| crystal | space group | system | functional | calculated band gap with SOC (negative for band overlap) [eV] |
|---|---|---|---|---|
| chalcopyrite CuGaTe2 | I-42d | temperature: 300, doping: 20 | r²SCAN's bands with HSE06's correction to the gap (with spin-orbit coupling) | 1.15 |